Computed values

Task: estimate the DFT-r2SCAN result for PtPdV6SiGe3 (Pm).
Answer: mean Si–neighbor distance (10 nearest neighbors) 2.613 angstrom and mean Ge–neighbor distance (10 nearest neighbors) 2.635 angstrom